Computed values

We ran HSE06 on Cs2CuAs [#63] and found that its ΔE_f is -0.4 eV/atom.
When Y3Pt2AgIn3 [P-62m] is calculated with r2SCAN, the theoretical density is 9.30 g cm⁻³, the E_compound − E_competing phases is -17 meV/atom, the E_coh per atom is 4.69 eV/atom and the Fermi-level density of states is 0.44 per eV per atom.
We ran HSE06 on Mg4TlBi3 [#123] and found that its theoretical E_gap is 0.2 eV.
We ran HSE06 on TlBiO2I [#123] and found that its theoretical E_gap is 2.3 eV.
As measured, YbF2 (Fm-3m) has a formation enthalpy of -1184 kJ/mol (298 K). We ran PBE0 on YbF2 [Fm-3m] (no spin) and found that its ΔE_f is -3.9 eV/atom.
We ran HSE06 on Cr2O3F [#38] and found that its net magnetic moment μ is 0.8 Bohr magnetons per atom.
When Ba2InO3Cl [#129] is calculated with r2SCAN+rVV10, the theoretical density is 5.90 g cm⁻³, the E_compound − E_competing phases is -31 meV/atom and the E_coh per atom is 5.08 eV/atom.
When K4TiSe4 [#114] is calculated with PBE, the theoretical density is 2.76 g cm⁻³ and the E_coh per atom is 3.37 eV/atom.
We ran r2SCAN on TiV2Co3B3 [Amm2] and found that its theoretical E_gap is 0.0 eV.
When LiAl(SO4)2 [#81] is calculated with the Bethe-Salpeter equation (on r2SCAN's bands), the Bethe-Salpeter binding energy E_b of the first singlet exciton is 1.931 eV, the energy of the first bright exciton relative to the lowest singlet exciton is 1513 meV and the ΔE_ST is 361.6 meV.
When Cu2ZnSiSe4 [#82] is calculated with HSE06, the net magnetic moment μ is 0.0 Bohr magnetons per atom.
When Ba3Ca2Sb3 [#193] is calculated with PBE, the maximum on-site magnetic moment is 0.07 μ_B, the saturation magnetic polarisation J_s is 0.04 T, the magnitude of the spin polarization at the Fermi level is 72 % and the energy advantage of parallel spin alignment over the best alternative arrangement is 42 meV per magnetic atom.